r2SCAN run on Sr2ZnPBi in Cmc21, (110) surface, 8.5 Å film finished: ionization potential (IP) = 2.64 eV